Simulation summary

According to rev-vdW-DF2//r²SCAN+rVV10, the reaction Si3H8(g) → Si2H5* + SiH3* (dissociative adsorption; the two halves go to facing atoms of two dimer rows) at whichever two nearby dimer atoms give the lowest path (bare Si and bare Si) on clean Si(001) 2×1 (2.36 nm² supercell) (remark: r2SCAN+rVV10 missed its lab check on barriers; a lower path may exist; a state with two lone dangling bonds may have a lower, spin-polarized form; its electronic state is in doubt) has an activation barrier (from the adsorbed state) of 1.17 eV, a transition-state energy (relative to the separated reactants) of 0.39 eV, a reverse barrier of 2.43 eV and an overall barrier (largest rise from any state to a later one) of 1.17 eV. At the r²SCAN+rVV10 level, the etch step (*O)2SiF2 + COF2(g) → (*O)SiF3 + *OCOF (COF2 breaking the Si-O back bond) on low-quartz SiO$_2$ (0001) surface capped with F at 9.7 atoms per nm² (cell area 1.44 nm²) (remark: this method missed its lab check on barriers) shows an activation barrier (from the adsorbed state) of 2.14 eV, a transition-state energy (relative to the separated reactants) of 1.85 eV, a reverse barrier of 1.40 eV and an overall barrier (largest rise from any state to a later one) of 2.14 eV.